Computed values

crystal & symmetry & method & calculated difference between the direct and fundamental G0W0 band gaps without excitonic effects [eV] \\
\hline
Y2O2(O2) & C2/m & G0W0 from r²SCAN & 0.17 \\
inverse perovskite LiBaH3 & - & G0W0 from r²SCAN & 0.38 \\
corundum-type Mg4Ta2O9 & - & G0W0 from r²SCAN & 0.00 \\
CaPbClF3 & P4/nmm & G0W0 from r²SCAN & 0.24 \\
RbCl3 & I4/mcm & G0W0 from r²SCAN & 0.00 \\
ordered Cd0.5Zn0.5S2C2N2 & C2 & G0W0 from r²SCAN & 0.00 \\
LiBiF4 & I41/a & G0W0 from r²SCAN & 0.25 \\
potassium aluminum molybdenum oxide (KAlMo2O8) & R-3 & G0W0 from r²SCAN & 0.00 \\
Si7AsH7 & P1 & G0W0 from r²SCAN & 0.00 \\